RPBE ΔSCF on r²SCAN+rVV10 geometries predicts that a Pd atom (bonded to 4 O) of gaseous bis(hexafluoroacetylacetonato)palladium (Pd(hfac)2) (isolated molecule) (remark: its lab check passed, but lacked some of these elements; its calibration, in a metal, may not carry over; functionals disagree widely; less sure for a transition metal in a compound) has a core-level Pd 3d5/2 binding energy (from the vacuum level, calibrated to one measured line) of 344.52 eV.